First-principles data

* Fe2Ta4S5Se5 (space group Cm), spin-paired calculation: DFT-LDA density of states within about 0.4 eV of the Fermi level 0.419 states/eV per atom
* V2STe2 (space group P-6m2), AFM, alternating (0001) planes: optB86b-vdW density of states within about 0.4 eV of the Fermi level 0.668 states/eV per atom, spin polarisation near the Fermi level -27.45 %, largest spin moment on one atom 1.046 μB
* NbWMo2Se8 (space group P-6m2), +1.5% uniaxial strain along [1-100]: r2SCAN+rVV10 density of states within about 0.4 eV of the Fermi level 0.219 states/eV per atom
* MoNb5N6 (space group P-6m2): DFT-LDA density of states within about 0.4 eV of the Fermi level 0.302 states/eV per atom
* NbTaTi6Si8 (space group Pmm2): DFT (PBEsol) density of states within about 0.4 eV of the Fermi level 0.594 states/eV per atom
* Sn2SSe3 (space group P-6m2): PBE+D3(BJ) (remark: doubtful) density of states within about 0.4 eV of the Fermi level 0.392 states/eV per atom
* Bi-2212 (Bi2Sr2CaCu2O8) (space group I4/mmm), at p = 3 GPa: AM05 density of states within about 0.4 eV of the Fermi level 0.167 states/eV per atom
* Hf3Ti2NbN6 (space group Amm2), +1.12% shear strain between [001] and [010]: DFT (PBE) density of states within about 0.4 eV of the Fermi level 0.353 states/eV per atom, energy relative to the unstrained cell 0.767 meV/atom, shear stress 2.006 GPa